{"compound": "CH3C(CH)C(CH2)(CH3)O(a) → CH3C(C)C(CH2)(CH3)O(a) + H(a) on the Ru(0001) facet", "method": "harmonic transition-state theory on r2SCAN+rVV10//rev-vdW-DF2", "remark": "the same calculation in rev-vdW-DF2 missed its lab check on barriers", "log10 k_fwd (s⁻¹) at 200 °C": 13.0, "log10 k_fwd (s⁻¹) at 300 °C": 13.1, "log10 k_fwd (s⁻¹) at 400 °C": 13.1, "log10(k_rev/s⁻¹) at 300 °C, per site at unit coverages": 7.2}
{"compound": "CH2CH(ads) → CH2(ads) + CH(ads) on Al3Ta(110) with Al termination", "method": "harmonic transition-state theory on optB88-vdW//rev-vdW-DF2", "remark": "the same calculation in rev-vdW-DF2 missed its lab check on barriers", "log10 k_fwd (s⁻¹) at 200 °C": 0.1, "log10 k_fwd (s⁻¹) at 300 °C": 2.3, "log10 k_fwd (s⁻¹) at 400 °C": 3.9, "log10(k_rev/s⁻¹) at 300 °C, per site at unit coverages": 1.9}
{"compound": "reaction Sc(acac)2* → Sc(acac)* + acac* on Al/Sc-terminated Al3Sc(111)", "system": "acac: acetylacetonate", "method": "harmonic transition-state theory on optB88-vdW//rev-vdW-DF2", "remark": "the same calculation in rev-vdW-DF2 missed its lab check on barriers; an earlier saddle may be higher", "log10 k_fwd (s⁻¹) at 200 °C": 5.5, "log10 k_fwd (s⁻¹) at 300 °C": 7.0, "log10 k_fwd (s⁻¹) at 400 °C": 8.0, "log10(k_rev/s⁻¹) at 300 °C, per site at unit coverages": 11.8}
{"compound": "Al(N(CH3)2)3F* → Al(N(CH3)2)3* + F* on the Al-terminated Al3Ti(110) surface", "method": "harmonic transition-state theory on RPBE//rev-vdW-DF2", "log10 k_fwd (s⁻¹) at 200 °C": 9.7, "log10 k_fwd (s⁻¹) at 300 °C": 10.4, "log10 k_fwd (s⁻¹) at 400 °C": 10.9, "log10(k_rev/s⁻¹) at 300 °C, per site at unit coverages": 7.8}
{"compound": "NH2(a) → NH(a) + H(a) on the W(110) facet", "method": "harmonic transition-state theory on r2SCAN+rVV10//rev-vdW-DF2", "remark": "the same calculation in rev-vdW-DF2 missed its lab check on barriers", "log10 k_fwd (s⁻¹) at 200 °C": 9.7, "log10 k_fwd (s⁻¹) at 300 °C": 10.3, "log10 k_fwd (s⁻¹) at 400 °C": 10.8, "log10(k_rev/s⁻¹) at 300 °C, per site at unit coverages": -1.1}
{"compound": "dissociation of adsorbed Si3H8 into SiH3SiH2SiH2* and H* on Si-terminated NiSi2(111)", "method": "harmonic transition-state theory on r2SCAN+rVV10//rev-vdW-DF2", "remark": "the same calculation in rev-vdW-DF2 missed its lab check on barriers", "log10 k_fwd (s⁻¹) at 200 °C": 5.2, "log10 k_fwd (s⁻¹) at 300 °C": 6.4, "log10 k_fwd (s⁻¹) at 400 °C": 7.3, "log10(k_rev/s⁻¹) at 300 °C, per site at unit coverages": -1.2, "log10 of the fraction of gas-phase collisions with the surface that lead to reaction at 300 °C": -6.0}
{"compound": "CHCHC(a) → CCHC(a) + H(a) on the Rh(111) facet", "method": "harmonic transition-state theory on optB88-vdW//rev-vdW-DF2", "remark": "the same calculation in rev-vdW-DF2 missed its lab check on barriers", "log10 k_fwd (s⁻¹) at 200 °C": 5.5, "log10 k_fwd (s⁻¹) at 300 °C": 6.8, "log10 k_fwd (s⁻¹) at 400 °C": 7.8, "log10(k_rev/s⁻¹) at 300 °C, per site at unit coverages": 8.6}
{"compound": "reaction CCCCC* → CCC* + C2* on Ru/Si-terminated CsCl-type RuSi(110)", "method": "harmonic transition-state theory on r2SCAN+rVV10//rev-vdW-DF2", "remark": "the same calculation in rev-vdW-DF2 missed its lab check on barriers; the surface itself rearranges", "log10 k_fwd (s⁻¹) at 200 °C": -4.3, "log10 k_fwd (s⁻¹) at 300 °C": -1.4, "log10 k_fwd (s⁻¹) at 400 °C": 0.6, "log10(k_rev/s⁻¹) at 300 °C, per site at unit coverages": 1.5}